Ba$_{2}$RuH$_{6}$ in Fm$\bar{3}$m by HSE06 => net magnetic moment 0.0 μB/atom
Ca$_{2}$PN$_{3}$ in Cmc2$_{1}$ by r2SCAN => density 3.08 g/cm³, cohesive energy 4.88 eV/atom
LaRuSn$_{2}$ in Cmcm by PBE => volume 24 Å³/atom
Bi$_{2}$O$_{2}$(NO$_{3}$)(OH) in Cm by optB86b-vdW => density 6.85 g/cm³
titanium digermanide in I4/mmm by r2SCAN => density 6.66 g/cm³, cohesive energy 4.35 eV/atom, states at Fermi level 0.82 per eV per atom; vs measured: TiGe2 (TiSi2 type, Fddd): density = 6.69 g/cm³ (X-ray)
LaNi$_{4}$Si in Cmmm by r2SCAN => density 7.87 g/cm³, energy above competing phases -19 meV/atom, cohesive energy 5.04 eV/atom, states at Fermi level 0.64 per eV per atom
Cs3Pt3In in C2/m by PBE => formation energy 0.0 eV/atom
MgVO$_{3}$ in Cmcm by PBE => formation energy -2.6 eV/atom
Lu$_{4}$P$_{2}$S$_{3}$ in Cm by HSE06 => calculated least direct gap 1.60 eV
tetragonal CaF₈LiU in I-4, #82 by r2SCAN => formation energy -3.8 eV/atom
white tin (tin) by PBE => density 6.94 g/cm³, energy above competing phases 41 meV/atom, cohesive energy 3.13 eV/atom, states at Fermi level 0.49 per eV per atom; vs measured: density = 7.31 g/cm³ (white, tetragonal, 298 K), cohesive energy = 3.13 eV per atom (white tin, heat of sublimation)
Zn$_{2}$VO(PO$_{4}$)$_{2}$ in I4cm by r2SCAN+U => formation energy -2.3 eV/atom
AcNbO$_{4}$ in I4$_{1}$/a by r2SCAN+rVV10 => density 7.03 g/cm³, energy above competing phases -99 meV/atom, cohesive energy 7.13 eV/atom
moschelite (mercurous iodide) by HSE06 => calculated least direct gap 2.41 eV
Ti$_{5}$CrSi$_{4}$ in P4/m, spin-unpolarized by r2SCAN => density 4.60 g/cm³, cohesive energy 5.24 eV/atom, states at Fermi level 0.48 per eV per atom
BaNi$_{6}$C$_{2}$ in Fd$\bar{3}$m by r2SCAN+rVV10 => density 7.13 g/cm³, cohesive energy 5.22 eV/atom, states at Fermi level 0.57 per eV per atom
CuIrTeSe3 in P21 by r2SCAN => density 8.57 g/cm³, cohesive energy 3.73 eV/atom
Rb$_{3}$Au$_{3}$P$_{2}$ in R$\bar{3}$m by r2SCAN+rVV10 => density 6.68 g/cm³, energy above competing phases -51 meV/atom, cohesive energy 3.18 eV/atom
Ag3TaS4 in P-43m by DD-r2SCANH with spin-orbit coupling => excess of the least direct gap over the band gap by DD-r2SCANH 0.49 eV
As3O4F in P1 by r2SCAN+rVV10 => volume 16 Å³/atom
La$_{3}$NbSb$_{5}$ in P6$_{3}$/mcm by r2SCAN => density 7.35 g/cm³, cohesive energy 4.51 eV/atom, states at Fermi level 0.422 per eV per atom
orthorhombic Cs₂ReSe₄ in Pnma, #62 by r2SCAN+rVV10 => density 5.18 g/cm³, energy above competing phases 63 meV/atom, cohesive energy 3.75 eV/atom, states at Fermi level 0.47 per eV per atom
WMo2B2 in Cmmm by r2SCAN => volume 11 Å³/atom
(C$_{4}$N$_{2}$Cl$_{4}$)(Cl$_{2}$) in C2/m by r2SCAN+D4 => density 1.82 g/cm³, energy above competing phases 139 meV/atom
RbCo2F7 in I41/amd by r2SCAN => volume 14 Å³/atom
Ca$_{3}$BiI$_{3}$ in Pm$\bar{3}$m by PBE => calculated band gap 1.3 eV
PrMnNi$_{4}$ in F$\bar{4}$3m by r2SCAN => volume 14 Å³/atom
Zr$_{2}$Br$_{5}$Cl in Amm2 by HSE06 => calculated band gap 0.9 eV
NaMgBe$_{3}$F$_{9}$ in R3 by r2SCAN => calculated band gap 8.2 eV
cesium tellurite in P3m1 by r2SCANh => calculated least direct gap 4.46 eV, density 4.50 g/cm³
UTa$_{5}$Si$_{3}$ in C222 by PBE => volume 17 Å³/atom
CdSe$_{2}$O$_{5}$ in C2/c by r2SCAN+rVV10 => density 4.96 g/cm³, energy above competing phases -1 meV/atom, cohesive energy 3.64 eV/atom